Computed values

formula; system; functional; remark; result
fluorinated rutile SnO2(110) surface with 4.7 terminal and 4.7 bridging F atoms per nm², in which 4.7 O atoms per nm² are then each replaced by 2 F; 1.29 nm² surface cell; r²SCAN+rVV10; "a rebuilt layer, which a real surface needn't reach; sensitive to the slab's thickness"; "mean Bader charge before the modification (surface Sn bonded to 1 F of the added atoms) 2.65 e; mean Bader charge after the modification (surface Sn bonded to 1 F of the added atoms) 2.68 e; mean length of the intact back bonds to F, O before the modification (surface Sn bonded to 1 F of the added atoms) 2.064 Å; mean length of the intact back bonds to F, O after the modification (surface Sn bonded to 1 F of the added atoms) 2.053 Å"
MgO(100) slab with 2.8 HCl per nm² adsorbed on its originally bare surface; 1.41 nm² surface cell; r²SCAN+rVV10; a rebuilt layer, which a real surface needn't reach; "mean Bader charge before the modification (lifted surface Mg bonded to 3 Cl of the added atoms) 1.74 e; mean Bader charge after the modification (lifted surface Mg bonded to 3 Cl of the added atoms) 1.71 e"
initially bare, fully dehydroxylated (siloxane-bridged) α-quartz SiO2(0001) after loss of 0.7 O/nm² and uptake of 2 F per O lost; 1.44 nm² surface cell; r²SCAN+rVV10; -; "mean Bader charge before the modification (surface Si bonded to 1 F of the added atoms) 3.35 e; mean Bader charge after the modification (surface Si bonded to 1 F of the added atoms) 3.37 e; mean length of the intact back bonds to O before the modification (surface Si bonded to 1 F of the added atoms) 1.609 Å; mean length of the intact back bonds to O after the modification (surface Si bonded to 1 F of the added atoms) 1.605 Å"
initially bare Al(110), after adsorbing 26.7 H per nm²; 0.90 nm² cell; r²SCAN+rVV10; a rebuilt layer, which a real surface needn't reach; "mean Bader charge before the modification (lifted surface Al bonded to 6 H of the added atoms) -0.07 e; mean Bader charge after the modification (lifted surface Al bonded to 6 H of the added atoms) 2.36 e; mean length of the intact back bonds to Al before the modification (lifted surface Al bonded to 6 H of the added atoms) 2.820 Å; mean length of the intact back bonds to Al after the modification (lifted surface Al bonded to 6 H of the added atoms) 2.820 Å"
initially bare monoclinic HfO2(-111), after adsorbing 3.1 HF per nm²; 1.31 nm² cell; r²SCAN+rVV10; a rebuilt layer, which a real surface needn't reach; "mean Bader charge before the modification (surface Hf bonded to 1 F of the added atoms) 2.69 e; mean Bader charge after the modification (surface Hf bonded to 1 F of the added atoms) 2.74 e; mean length of the intact back bonds to O before the modification (surface Hf bonded to 1 F of the added atoms) 2.111 Å; mean length of the intact back bonds to O after the modification (surface Hf bonded to 1 F of the added atoms) 2.149 Å"
hydroxylated m-ZrO2 (-111) surface, bridging OH density 4.5 nm⁻², following replacement of 4.5 OH nm⁻² by Br; 1.33 nm² surface cell; r²SCAN+rVV10; -; "mean Bader charge before the modification (surface Zr bonded to 1 Br of the added atoms) 2.67 e; mean Bader charge after the modification (surface Zr bonded to 1 Br of the added atoms) 2.63 e; mean length of the intact back bonds to O before the modification (surface Zr bonded to 1 Br of the added atoms) 2.169 Å; mean length of the intact back bonds to O after the modification (surface Zr bonded to 1 Br of the added atoms) 2.155 Å"
H adsorbed on clean Cu(111), coverage 4.6 nm⁻²; 0.66 nm² surface cell; r²SCAN+rVV10; -; "mean Bader charge before the modification (surface Cu bonded to 1 H of the added atoms) -0.03 e; mean Bader charge after the modification (surface Cu bonded to 1 H of the added atoms) 0.08 e; mean length of the intact back bonds to Cu before the modification (surface Cu bonded to 1 H of the added atoms) 2.513 Å; mean length of the intact back bonds to Cu after the modification (surface Cu bonded to 1 H of the added atoms) 2.521 Å"
H adsorbed on clean Ir(100), coverage 27.2 nm⁻²; 1.18 nm² surface cell; r²SCAN+rVV10; -; "mean Bader charge before the modification (surface Ir bonded to 4 H of the added atoms) -0.06 e; mean Bader charge after the modification (surface Ir bonded to 4 H of the added atoms) 0.12 e; mean length of the intact back bonds to Ir before the modification (surface Ir bonded to 4 H of the added atoms) 2.673 Å; mean length of the intact back bonds to Ir after the modification (surface Ir bonded to 4 H of the added atoms) 2.723 Å"